Q: What does r2SCAN+U give for TlBiCoF$_6$ (P3)?
A: The effective mass of electrons in the (001) plane is 13 m_0 and the m$_e$* along c is 22 m_0.

Task: estimate the r2SCAN result for Ta$_3$N$_5$ (tantalum(V) nitride) (Cmcm).
Answer: m$_e$*[100] 0.21 m_0, m$_e$* along c 0.86 m_0 and conduction-band effective mass along b 3.6 m_0

Task: estimate the r2SCAN+U result for Mn₂FeMoO₆ (P1).
Answer: conduction-band effective mass 16° off the bc-plane normal 1.0 m_0, m$_e$* at 35° from b 3.1 m_0 and effective mass m$_n$* for electrons 37° away from the c axis 7.2 m_0

Q: What does r2SCAN give for Ti$_2$Pd$_2$InBi (I$\bar{4}$2d)?
A: The effective mass of electrons in the (001) plane is 1.1 m_0 and the m$_e$* along c is 1.1 m_0.

Q: What does r2SCAN+U give for CrWO$_4$ (Cmmm)?
A: The m$_e$*[100] is 0.35 m_0 and the m$_e$* along c is 0.65 m_0.

Task: estimate the r2SCAN+rVV10 result for Fr2UO2S2 (C2/m).
Answer: conduction-band effective mass along b 3.4 m_0

Task: estimate the r2SCAN result for Li$_4$SrCaSi$_2$O$_8$ (Pbcm).
Answer: m$_e$*[100] 0.60 m_0, m$_e$* along c 0.61 m_0 and conduction-band effective mass along b 0.66 m_0

Q: What does r2SCAN give for KBC$_4$O$_8$ (Cmcm)?
A: The m$_e$*[100] is 7.8 m_0, the conduction-band effective mass along b is 9.8 m_0 and the m$_e$* along c is 20 m_0.

Q: What does r2SCAN give for IrSi$_3$P$_2$ (P1)?
A: The m$_e$* at 6° from [101] is 0.14 m_0, the m$_e$* at 21° from [1$\bar{1}$$\bar{1}$] is 0.71 m_0 and the m$_e$* at 22° from [110] is 1.4 m_0.

Q: What does r2SCAN give for Na2YScO4 (P2/m)?
A: The m$_e$* at 8° from a is 0.92 m_0, the conduction-band effective mass along b is 1.1 m_0 and the electron effective mass m$_e$* at 8° from the (001) normal is 1.9 m_0.

Q: What does r2SCAN+rVV10 give for KAuPuSe3 (Cmcm)?
A: The m$_e$*[100] is 3.3 m_0 and the m$_e$* along c is 26 m_0.

Task: estimate the r2SCAN+rVV10 result for Rb$_2$EuMgBi$_2$ (P$\bar{4}$m2).
Answer: effective mass of electrons in the (001) plane 0.38 m_0 and m$_e$* along c 0.47 m_0